Si-O scission by HF2⁻(aq) in SiF3-OAl(OH)2(H2O) (Al silicate cluster), associative attack at 1 molar etchant, with 3 more water molecules included explicitly by ωB97M-V/SMD//B3LYP-D4 (remark: this method missed its lab check; includes the metal's uptake of water; the metal may hold too few waters; forms with a further bridge, which can be much lower, were left out) → electronic energy of INT3 (adduct) relative to the separated reactants -143.8 kJ mol⁻¹, relative electronic energy of TS4 (Si–O bond breaking, separated reactants set to zero) -90.2 kJ mol⁻¹, ΔE_elec of the product complex vs. separated reactants -95.5 kJ mol⁻¹
Si–Si bond cleavage in the silicon cluster model SiHF2-SiH3 by HF2⁻ in the presence of NH4⁺ in aqueous solution, extra explicit H2O: 3, etchant: 1 mol/L, preassociated, mechanism: associative by ωB97M-V/SMD//B3LYP-D4 (remark: this method missed its lab check) → ΔE_el of INT3 relative to the separated reactants, bond broken and new group on the center -28.6 kJ mol⁻¹, electronic energy of TS4 relative to separated reactants, 2 H transfers -24.2 kJ mol⁻¹, ΔE_elec of the product complex vs. separated reactants -193.8 kJ mol⁻¹
cleavage of the Si–N bond of the silicon nitride cluster model SiF3-N(SiH3)2 by HF in aqueous solution, microsolvated with 1 extra H2O, 1 mol·L⁻¹ etchant, associative (via adduct) by ωB97M-V/SMD//B3LYP-D4 (remark: this method missed its lab check) → electronic energy of INT3 (adduct) relative to the separated reactants -86.4 kJ mol⁻¹, ΔE_elec of the product complex vs. separated reactants -94.5 kJ mol⁻¹